Formula; Case; Method; Remark; Result
Hf at the Mo(110)/TiN(111) coincidence interface with N-terminated TiN; solute coverage 1 atom per 0.98 nm², 14:13 coincidence cell, 0.8° rotation, TiN strained 0.2% and -2.7%; RPBE; "not checked against measurements; an idealized interface, with no sites tried inside the TiN"; segregation energy at the most stable site, relative to a substitutional site in bulk Mo (negative = favorable segregation) -1.29 eV
Pt at the Σ9 (221)[1-10] symmetric tilt grain boundary in bcc Mo; one solute atom per 0.89 nm²; GGA-PBEsol; the same calculation in r2SCAN missed its lab check; segregation energy at the most stable site, relative to a substitutional site in bulk Mo (negative = favorable segregation) -1.64 eV
Zn at the coincidence boundary between Mo (110) and 3C-SiC (111) terminated by Si; solute coverage 1 atom per 0.84 nm², 6:5 coincidence cell, 19.5° rotation, SiC strained 2.3% and 0.2%; r²SCAN; "not checked against measurements; an idealized interface, with no sites tried inside the SiC"; segregation energy at the most stable site, relative to a substitutional site in bulk Mo (negative = favorable segregation) -0.11 eV
Sc at the Mo(110)/α-Al₂O₃(0001) coincidence interface with Al-terminated α-Al₂O₃; solute coverage 1 atom per 0.77 nm², 11:4 coincidence cell, 7.1° rotation, Al₂O₃ strained 2.4% and -3.9%; GGA-PBEsol; "not checked against measurements; an idealized interface, with no sites tried inside the Al2O3; the cell's two interfaces act on each other across the thin layer"; segregation energy at the most stable site, relative to a substitutional site in bulk Mo (negative = favorable segregation) -2.44 eV
interfacial Zn in the Mo(110)/SiO₂(0001) coincidence interface (crystalline SiO₂, α-quartz structure, O-terminated); most open Mo site substituted (one solute per 1.19 nm²), 17:6 commensurate cells, misorientation 4.7°, SiO₂ strains -0.9% and -4.3%; r²SCAN; "not checked against measurements; an idealized interface, with no sites tried inside the SiO2; the partner has distorted"; dopant or impurity segregation energy, bulk Mo substitutional site as zero (negative if trapped) 0.04 eV
Pd at the coincidence interface of Mo(110) with Ta-terminated WC-type TaN(0001); one solute atom per 1.05 nm², matched at 15:14 surface cells, rotated by 0.4°, TaN strained by 1.4% and -0.7%; r²SCAN; "not checked against measurements; an idealized interface, with no sites tried inside the TaN"; segregation energy at the most stable site, relative to a substitutional site in bulk Mo (negative = favorable segregation) -0.72 eV
Ta segregated to the coincidence interface between Mo(110) and Ti(0001); interfacial solute density of one atom per 1.05 nm², 15:14 surface cells in coincidence at 0.4°, titanium layer strained by 1.4% and -0.6%; GGA-PBEsol; "not checked against measurements; an idealized interface, with no sites tried inside the Ti; the partner has distorted"; segregation energy at the most stable site, relative to a substitutional site in bulk Mo (negative = favorable segregation) 0.09 eV